r2SCAN run on aluminum substituted for silicon at the (101) twin boundary in MnP-structured NiSi, areal solute density 1.98 atoms/nm² (remark: a lower structure may exist) finished: shortest Al-Ni distance = 2.39 Å, shortest Al-Si distance = 2.71 Å, Bader charge of the Al solute = 1.95 e, expansion normal to the boundary, relative to the clean one = 0.02 Å